Calculated properties

hafnium titanium vanadium oxide HfTiV₂O₈ (space group P1, No. 1) by PBE+rVV10L (remark: doubtful: it includes the strain energy of another functional's geometry) -> formation enthalpy -2.85 eV/atom
In₂GaAlSbAs₃ (space group Cm, No. 8) by PBE -> formation enthalpy -0.22 eV/atom
L11 NiCu (space group R-3m) by PBEsol (remark: doubtful: it includes the strain energy of another functional's geometry) -> formation enthalpy 0.02 eV/atom
cesium hexaiodozirconate (space group Fm3̄m, No. 225) by r2SCAN -> formation enthalpy -1.64 eV/atom
orthorhombic Ti₃Sn by MACE-MPA-0 (machine-learned potential) -> formation enthalpy -0.31 eV/atom
titanium tin sulfide TiSnS₄ (space group C2/m, No. 12), 2D sheet, layer count 1 by r2SCAN+rVV10 (remark: doubtful: it includes the strain energy of another functional's geometry) -> formation enthalpy -0.95 eV/atom
ZrTiSi4 (space group F222) by WC (remark: doubtful: it includes the strain energy of another functional's geometry) -> formation enthalpy -0.62 eV/atom
tin hafnium titanium oxide SnHf₂TiO₈ (space group P3m1, No. 156) by PBE -> formation enthalpy -2.71 eV/atom
Na2TaNbO6 (space group R3) by PW91 (remark: doubtful: it includes the strain energy of another functional's geometry) -> formation enthalpy -2.63 eV/atom
cuprostibite (dicopper antimonide) by PBE -> formation enthalpy 0.01 eV/atom; vs measured: formation enthalpy -11.7 kJ/mol (298 K)
Y2Al3In3N8 (space group Cmm2) by r2SCAN -> formation enthalpy -0.95 eV/atom
titanium vanadium silicide TiVSi₄ (space group F222, No. 22) by PET-OMAD-S (machine-learned potential) -> formation enthalpy -0.61 eV/atom
boron nitride (space group P6̄m2, No. 187) by LDA -> formation enthalpy -1.54 eV/atom; vs measured: BN (hexagonal, P63/mmc): formation enthalpy -254.4 kJ/mol, or -1.318 eV/atom (298 K)
AuCuSn2 (space group Pnnm) by PET-MAD-S 1.6 (machine-learned potential) -> formation enthalpy -0.06 eV/atom
ordered Al₀.₂₅In₀.₇₅P (space group P4̄3m, No. 215) by SevenNet-0 (machine-learned potential) -> formation enthalpy -0.32 eV/atom
ordered Si₀.₅Ge₀.₅ (space group Pm, No. 6) by WC (remark: doubtful: it includes the strain energy of another functional's geometry) -> formation enthalpy 0.02 eV/atom